{"compound": "A-La2O3", "system": "substitutional C on the O site, net spin 0 μB at charge +4 and 1 μB at charge +3, in a metastable form at charge +3", "method": "HISS", "remark": "it has rearranged away from the named sites; one charge is never the lowest (negative U); from an extrapolated curve; such barriers missed their lab check, and real ones can be far lower", "classical electron-capture energy barrier from the crossing of the configuration-coordinate curves, initial charge +4 [eV]": 0.14}
{"compound": "4H-SiC", "space_group": "No. 186", "system": "pair made of Si on the C site and the F interstitial, on the hexagonal site of C, net spin 1 μB at charge 0 and 0 μB at charge -1", "method": "HSE", "remark": "one charge is never the lowest (negative U); such barriers missed their lab check, and real ones can be far lower", "classical electron-capture energy barrier from the crossing of the configuration-coordinate curves, initial charge 0 [eV]": 1.04, "Marcus barrier for conduction-band electron capture by the 0 charge state [eV]": 0.68, "Marcus-theory energy barrier to hole capture, initial charge -1 [eV]": 0.13}
{"compound": "wurtzite AlN", "space_group": "No. 186", "system": "pair made of substitutional Ti on the Al site and the H interstitial, net spin 1 μB at charge +1 and 0 μB at charge 0, in a metastable form at charge +1", "method": "HSE", "remark": "one charge is never the lowest (negative U); such barriers missed their lab check, and real ones can be far lower", "classical electron-capture energy barrier from the crossing of the configuration-coordinate curves, initial charge +1 [eV]": 1.72, "Marcus barrier for conduction-band electron capture by the +1 charge state [eV]": 2.36, "classical hole capture barrier at charge 0 from the configuration coordinate diagram [eV]": 0.04, "Marcus-theory energy barrier to hole capture, initial charge 0 [eV]": 0.01}
{"compound": "monoclinic ZrO2", "system": "substitutional Pt on the Zr site, net spin 1 μB at charge -1 and 0 μB at charge -2, in a metastable form at charge -2", "method": "r²SCAN", "remark": "one charge is never the lowest (negative U); the host also self-traps holes; from an extrapolated curve; such barriers missed their lab check, and real ones can be far lower", "classical hole capture barrier at charge -2 from the configuration coordinate diagram [eV]": 1.05}
{"compound": "rutile TiO2", "system": "Ti monovacancy, net spin 1 μB at charge -3 and 0 μB at charge -4", "method": "r²SCAN", "remark": "one charge is never the lowest (negative U); one charge would lose its carrier to a band; depends on the cell's size; such barriers missed their lab check, and real ones can be far lower", "classical electron-capture energy barrier from the crossing of the configuration-coordinate curves, initial charge -3 [eV]": 0.35}
{"compound": "α-GaN", "system": "pair made of substitutional P on the N site and the H interstitial, net spin 1 μB at charge 0 and 0 μB at charge -1, in a metastable form at charge 0", "method": "r²SCAN", "remark": "one charge is never the lowest (negative U); such barriers missed their lab check, and real ones can be far lower", "classical electron-capture energy barrier from the crossing of the configuration-coordinate curves, initial charge 0 [eV]": 0.04, "Marcus barrier for conduction-band electron capture by the 0 charge state [eV]": 0.10, "classical hole capture barrier at charge -1 from the configuration coordinate diagram [eV]": 0.55, "Marcus-theory energy barrier to hole capture, initial charge -1 [eV]": 0.16}
{"compound": "alpha-Al2O3", "space_group": "No. 167", "system": "substitutional vanadium on the Al site, net spin 0 μB at charge +2 and 1 μB at charge +1", "method": "DD-r2SCAN", "remark": "such barriers missed their lab check, and real ones can be far lower", "classical hole capture barrier at charge +1 from the configuration coordinate diagram [eV]": 0.07, "Marcus-theory energy barrier to hole capture, initial charge +1 [eV]": 0.04}
{"compound": "HfZrO4", "space_group": "Pc", "system": "vacancy of O next to a vacancy of O, on the O site with 2 Hf + 1 Zr neighbours at a mean 2.11 Å and the O site with 2 Hf + 2 Zr neighbours at a mean 2.19 Å, net spin 1 μB at charge +3 and 0 μB at charge +2, in a metastable form at charge +3", "method": "HISS", "remark": "one charge is never the lowest (negative U); the pair isn't bound at some charges; the host also self-traps holes; such barriers missed their lab check, and real ones can be far lower", "classical hole capture barrier at charge +2 from the configuration coordinate diagram [eV]": 2.49, "Marcus-theory energy barrier to hole capture, initial charge +2 [eV]": 2.33}